optB86b-vdW run on SnPtS2Se2 (No. 10), two-dimensional structure, 2 layers finished: ionization potential (IP) = 5.8 eV
PET-OMAD-S (machine-learned potential) run on HfZr (R-3m) finished: elastic tensor component C44 = 19.33 GPa, Poisson's ratio (Hill) = 0.403, longitudinal sound speed in the polycrystalline material = 3.446 km/s, S-wave velocity of the polycrystalline material = 1.387 km/s, elastic Debye temperature θD = 167.2 K
SCAN run on In4AlP2As3 (No. 5), (100)-oriented surface, 18.7 Å film finished: calculated band gap Eg = 1.2 eV
HSE06 run on TiVP2Te6 (No. 5), two-dimensional structure, 1 layer (remark: doubtful: this k-mesh is coarse for a metal) finished: WF = 4.5 eV
HSE06@PBE run on Sb4SSe2Te3, two-dimensional structure finished: calculated widest gap in the density of states around EF = 1.056 eV, calculated gap between the highest occupied and lowest unoccupied levels = 1.056 eV
SevenNet-l3i5 (machine-learned potential) run on Mg2HfTiO6 (No. 99) finished: volume = 14 Å³/atom
LDA run on cubic AlN (No. 216), (110)-oriented surface, 9.3 Å film finished: calculated band gap Eg = 2.8 eV; vs observed: bulk AlN (zincblende, F-43m): band gap 5.34 eV
PW91 run on AgAl (R-3m), (10-11) surface, 7.7 Å film finished: specific surface energy = 0.9 J/m²
LDA run on Fe2Ni3 (No. 12) finished: calculated band gap Eg = 0.0 eV
PBE run on AlBN2 (No. 160), (11-20)-oriented surface, 7.2 Å film finished: ionization potential (IP) = 4.8 eV
r2SCAN run on FePtAs (No. 189) finished: calculated band gap Eg = 0.0 eV
PBEsol run on CaMg14Nb (No. 187), neutral point defect Ca_i, 48-atom cell finished: largest displacement of a host atom = 4.386 Å
PBE+D3(BJ) run on Sb2SeSTe (No. 10), two-dimensional structure, 2 layers finished: cleavage energy Ecl = 0.4 J/m²
PBE run on ordered Zr0.25Ti0.75O2 (No. 21), neutral point defect Ti_i, 36-atom cell finished: maximum atom-resolved spin moment = 0.337 μB
SevenNet-l3i5 (machine-learned potential) run on W2Mo2SSe7 (P3m1), Nb substituting for W (site 2 of 2), 1 in 6 (remark: doubtful: it includes the strain energy of another functional's geometry) finished: energy of substitution = -0.5 eV
PBEsol run on CoCu2 (No. 164), (0001)-oriented surface, 19.0 Å film (remark: doubtful: it includes the strain energy of another functional's geometry) finished: specific surface energy = 1.7 J/m²